First-principles data

We ran optB88-vdW//rev-vdW-DF2 on NHN* dissociation to NH* + N* at the (321) surface of molybdenum (remark: not checked against measurements) and found that its ΔrE for separately adsorbed species is -2.19 eV.

We ran HSE06+rVV10 on r2SCAN+rVV10 geometries on one manganese atom on an unsupported 1T-HfS2 monolayer with two sulfur vacancies, one on each side, at the closest possible distance (remark: the same calculation in r2SCAN+rVV10 missed its lab check) and found that its E_sheet + E_free atom − E_sheet+atom at the most stable site is 2.44 eV, its saddle-point energy for passing through, measured from the free-atom limit is -0.62 eV, its energy of the most strongly bound site measured from the adatom state on the pristine sheet is -0.61 eV and its energy at the through-sheet saddle point with respect to an adatom on the defect-free sheet is 1.22 eV.

When the (F_O + V_Ge) complex in rutile GeO2 [No. 136] (charge -3, atom: Ge with 5 O at 1.74 to 1.95 Å and 1 F at 1.90 Å, 1.9 Å from the defect) is calculated with HSE06 ΔSCF on r2SCAN geometries (remark: such values missed their lab check), the change in germanium 2p binding energy from its perfect-crystal value is -0.87 eV.

When Ca_Zn in GaInZnO4 [No. 160] (ordered model, neutral, averaged over directions) is calculated with HSE06 (partly with r2SCAN force constants) + T-matrix and Boltzmann transport (remark: the same calculation in r2SCAN missed its lab check; the real, disordered material conducts heat much less well), the defect concentration nd that lowers κL by 10% at room temperature is 1.1e+20 per cm³.

When tetrakis(dimethylamido)hafnium adsorbed on a full inhibitor layer of (dimethylamino)trimethylsilane (bound by SiMe3(NMe2) + H* → SiC3H9* + C2H7N; 2.5 per nm²) on amorphous HfO2 with 6.7×10¹⁴ OH/cm² (1.19 nm² cell) is calculated with r2SCAN+rVV10 (remark: one patch of a glass that a learned potential made), the shortest distance from the molecule's N to an inhibitor's H is 2.48 Å, the height of the precursor Hf atom above the topmost heavy atom of the undisturbed layer is 0.6 Å and the Bader charge of the adsorbate is 0.01 e.

When interstitial H in a stack of amorphous Al2O3 between Ru(0001) electrodes (1.1 Å from the electrode's outer plane at interface 1, 10.5×10¹³ per cm²) is calculated with LAK (remark: one site in one model; not checked against measurements), the defect formation energy at the electrode Fermi level, referenced to H2 molecules is -0.55 eV.

When the reaction [C2H3O2]* + Ru(PhEt)(Et-chd) → [C2H3O2]Ru(PhEt)* + Et-chd (Ru(PhEt)(Et-chd) = (1-ethyl-1,4-cyclohexadiene)(ethylbenzene)ruthenium) at a full inhibitor layer of acetic acid (bound by AcOH → C2H3O2* + ½ H2; 5.6 per nm²) on clean TiN(100) surface (1.78 nm² cell) is calculated with optB88-vdW//r2SCAN+rVV10 (remark: not checked against measurements; from a constrained structure, not a true saddle; its electronic state is in doubt), the barrier height measured from the adsorbed state is 5.14 eV.

We ran r²SCAN on ZnO (wurtzite), Li content 4.17% and In content 4.17% of cation sites (stress-free, one quasi-random Zn44Li2In2O48 cell, single domain) (remark: not checked against measurements) and found that its e33 is 1.34 C/m2, its e31 is -0.65 C/m2, its e15 is -0.50 C/m2 and its e31,f is -1.35 C/m2.

We ran PBE0-D3(BJ)//ωB97X-D3(BJ) on gaseous Ir(C2H4)⁺ (triplet, cation of: (ethylene)iridium) (remark: the singlet is spin-contaminated, so the true gap is probably about twice this) and found that its S–T gap E_singlet − E_triplet (without ZPVE) is 0.25 eV.

When interstitial W in 4H-SiC [P63mc] (4H polytype, charge +3, spin 1/2, about Cs symmetry, nucleus: C with 4 Si at 1.77 to 1.90 Å, 4.09 Å from the atom with the most spin, mean of 2 alike) is calculated with PBEsol on HSE06 geometries, the A_iso(¹³C) is 8.38 MHz, the b(¹³C) (where A∥ = a + 2b) is 1.65 MHz and the Voronoi atomic spin population ρ is 0.013 electrons.

We ran rev-vdW-DF2 on the band of the rock of NH2 bonded to Si (the 2nd highest in wavenumber of 3 such; one mode per cell) at the reacting site after the step N-H* + Hf(NEtMe)4 → N-Hf(NEtMe)3* + HNEtMe on β-Si3N4(0001) surface terminated with 6.0 NH2 and 6.0 NH per nm² (1.5 nm² cell) (remark: such values missed their lab check in r2SCAN+rVV10; the product may have lower forms; less sure, as it couples to atoms that were held) and found that its harmonic frequency ω is 838 1/cm.

When the reaction MeSH → SMe* + H* (by S-H scission, opening one of the surface's Si-O bonds; MeSH = methanethiol) on SiOCH, modeled as methylated amorphous SiO2 with 2.8 Si-CH3 and 1.4 OH per nm² (1.45 nm² cell) is calculated with rev-vdW-DF2//r2SCAN+rVV10 (remark: r2SCAN+rVV10 missed its lab check on barriers; one patch of a glass that a learned potential made; the slab may have a lower form), the barrier height measured from the adsorbed state is 1.47 eV and the TS energy relative to separated reactants is 0.92 eV.

When a free-standing (110) film of 6 cation layers cut from tetragonal (P42/nmc) ZrO2 (indexed on a 3.6 × 3.6 × 5.2 Å cell, with 1 NH3 taken up on each face per 26 Å² cell) is calculated with r2SCAN on r2SCAN+rVV10 geometries (remark: not checked against measurements), the parent-crystal ΔE vs. bulk monoclinic (P21/c) is 79.8 meV per cation.

When an O atom (bonded to 1 In and 2 Zn; 3.47 Å from the defect) at an O vacancy holding one H (charge +1; as H on metal; the missing O was bonded to 1 In and 2 Ga; nearest metals Ga at 1.9 Å, Ga at 1.9 Å, In at 2.7 Å, Zn at 3.4 Å and In at 3.5 Å) in amorphous In-Ga-Zn oxide (In:Ga:Zn = 1:3:2) is calculated with LAK on r2SCAN geometries (remark: such values missed their lab check; a learned potential made the glass), the C_Q (e²qQ/h) of ¹⁷O is 5.90 MHz.

When CH3F adsorbate on dimerized Si0.5Ge0.5(100), 2×1 reconstruction, every dimer atom carrying exactly one H (coverage 0.82 per nm², intact) is calculated with r2SCAN+rVV10 (remark: one random arrangement of the alloy), the shortest adsorbate-surface F(ads)···Ge(surf) contact (non-bonded) is 3.17 Å, the largest change in C–F bond distance upon adsorption is 0.009 Å and the largest change in C–H bond distance upon adsorption is -0.001 Å.

We ran rev-vdW-DF2 on the reaction SiH2I* → SiHI* + H* on Si-terminated Mo5Si3(110) and found that its stretched Si-H bond length in the TS geometry (bond breaking) is 2.81 Å, its absolute value of the transition-state imaginary frequency, frozen slab is 618 1/cm, its total net Bader charge of the adsorbed species in the TS geometry is -0.74 e and its ΔZPE‡ (forward) is -0.07 eV.

We ran r²SCAN on an O vacancy with added 2 H near the interface of amorphous Al2O3 on β-Ga2O3(-201) (1.1 Å into the amorphous Al2O3 from interface 1) (remark: one site in one model; includes a wider rearrangement of the stack; not checked against measurements) and found that its binding energy (positive if bound) relative to 2 free H atoms (Fermi level at the CBM of β-Ga2O3) is 4.62 eV.

When Si–Br bond cleavage in SiH3-Br by H2O in aqueous solution (3 further explicit waters, in pure water, associative path) is calculated with ωB97M-V/SMD//B3LYP-D4 (remark: this method missed its lab check; no saddle was found, so a constrained structure stands in for it; in ωB97M-V/SMD it lies below a neighboring minimum, so is no barrier from that side), the Gibbs free energy of the first transition state (Si-O bond formation) relative to the separated reactants at 25 °C is 19.6 kJ/mol.

When CH4 on the bare Cu2O(111) surface (coverage 0.81 per nm², intact) is calculated with HSE06-D3//r2SCAN+rVV10 (remark: distant slab atoms move, so it may depend on the cell's size; the surface is metastable, as it has a lower form), the energy of adsorption, negative when adsorption is favorable is -0.39 eV.

When In on C's site in C [Fd-3m] (in its lowest form at each charge) is calculated with r²SCAN, the transition level ε(0/+1) measured from the VBM is 0.38 eV, the pressure derivative of the (+1/0) level position above the valence-band maximum is 1 meV/GPa and the pressure dependence of the (+1/0) level depth below EC, d(EC − ET)/dP is 4 meV/GPa.

We ran r²SCAN on Si_N in c-BN and found that its nearest-neighbour Si–B distance, charge state 0 is 1.78 Å, its displacement of Si from the lattice site in charge state 0 is 0.04 Å, its nearest-neighbour Si–B distance, charge state -1 is 1.78 Å and its displacement of Si from the lattice site in charge state -1 is 0.00 Å.

We ran r2SCAN+rVV10 on 1H-MoS2 monolayer, free-standing, with one top-side S point vacancy and one Zn atom (remark: not checked against measurements; assumes that the spin changes freely) and found that its Eb(top→bottom) through the sheet, referenced to the landing site is 4.97 eV and its out-of-plane diffusion barrier across the sheet from the bottom side, from the landing site is 4.09 eV.

When one He atom in Si32P4O74 supercell representing PSG with Si/P = 8 (at one cell's lowest site, centred 2.97 Å from the nearest atom of the undisturbed glass, closest contact He to O 2.98 Å) is calculated with r2SCAN+rVV10 (remark: not checked against measurements; the glass is a bond-switching model), the E(host + dissolved gas) − E(host) − E(free gas) is -0.04 eV and the ZPE correction to the solution energy is 0.02 eV.

When V_Mg in MgO (charge +1, spin 3/2, about C2v symmetry, nucleus: O with 5 Mg at 2.12 to 2.23 Å, with the most spin, mean of 2 alike) is calculated with HSE06 (remark: HSE06, which gave the structure, may spread the hole too far), the ¹⁷O A-tensor eigenvalue of smallest magnitude is 22.5 MHz, the ¹⁷O HFC principal value Aii (second largest in magnitude) is 23.5 MHz, the largest-magnitude principal value of the ¹⁷O hyperfine tensor is -91.6 MHz and the core correction A1c to the ¹⁷O Fermi-contact hyperfine coupling is 32.4 MHz.